{"compound": "alpha-molybdic oxide", "system": "Fe substitutional on Mo, 12.5% Fe", "method": "rVV10", "computed HOMO-LUMO gap [eV]": 0.303}
{"compound": "orthorhombic RbAgO2 (rubidium silver oxide)", "space_group": "Cmcm", "method": "DD-r2SCANH", "computed bandgap [eV]": 3.71}
{"compound": "NbW3S7Te", "space_group": "P3m1", "system": "P substituting for S (site 4 of 7), 1 in 21", "method": "LDA", "density of states within about 0.4 eV of the Fermi energy [states/eV per atom]": 0.322}
{"compound": "tetragonal Li2TlAsS4", "space_group": "I-42m", "method": "PBEsol", "remark": "without LO-TO splitting", "maximum zone-center phonon frequency (no LO-TO splitting) [cm⁻¹]": 391}
{"compound": "ZrPtZnIn intermetallic", "system": "film, in (110) orientation,, about 9 Å thick, with Sn for the outermost In", "method": "HSE06", "remark": "doubtful: this k-mesh is coarse for a metal", "electron work function [eV]": 4.17}
{"compound": "cubic metallic rhodium", "space_group": "Fm-3m", "system": "substitutional Sn, 1 in 27", "method": "BEEF-vdW", "remark": "doubtful: it includes the strain energy of another functional's geometry", "substitution energy [eV]": -0.65}
{"compound": "orthorhombic Nb5Cr intermetallic", "space_group": "Cmmm", "system": "(010) surface plane, 20.0 Å film", "method": "PET-OMAD-S (machine-learned potential)", "E_surf [J/m^2]": 2.08}
{"compound": "tetragonal Y4SiAs2Se", "space_group": "I-4m2", "system": "S substitutional on As (site 2 of 2), 1 in 8", "method": "r2SCAN", "substitution energy [eV]": -1.28}